PBEsol on r2SCAN+rVV10 geometries gives TiO2:Al (rutile, 2 Al_Ti + 1 V_O in 8 f.u.) (epitaxial (001) film at a biaxial strain of 0%, most stable of the arrangements tested, Cm phase, in the ideal rutile frame with a ≤ b) (remark: not checked against measurements) a ⟨Z*aa⟩ of Al of 3.45 e, a mean aluminum dynamical effective charge along the b axis of 3.45 e, an average dynamical effective charge of aluminum in the c direction of 3.51 e, a ⟨Z*aa⟩ of Ti of 5.19 e, a mean titanium dynamical effective charge along the b axis of 5.19 e and an average dynamical effective charge of titanium in the c direction of 6.38 e.